{"compound": "MgCdHgS3", "space_group": "C2221", "method": "HSE06", "energy relative to the Imm2 order [meV/atom]": -0.323}
{"compound": "YSc2In2N5", "space_group": "C2/m", "method": "HSE06", "remark": "doubtful: it includes the strain energy of another functional's geometry", "energy relative to the Imm2 order [meV/atom]": -6.240}
{"compound": "SrMg2Ti2O7", "space_group": "P1", "method": "LDA", "remark": "doubtful: it includes the strain energy of another functional's geometry", "energy relative to the Imm2 order [meV/atom]": 36.75}
{"compound": "MgCd2Zn2O5", "space_group": "P1", "system": "P1 order", "method": "HSE06", "energy relative to the Imm2 order [meV/atom]": 4.191}
{"compound": "ordered SrMg0.25Zn0.75Ge", "space_group": "C2/m", "method": "HSE06", "remark": "doubtful: it includes the strain energy of another functional's geometry", "energy relative to the Imm2 order [meV/atom]": -0.001}